We ran optB86b-vdW on Cs2MgPbSe2S2 [C2] and found that its energy of mixing from Cs2MgPbSe4 and Cs2MgPbS4 in the I-42m structure is 4.521 meV/atom.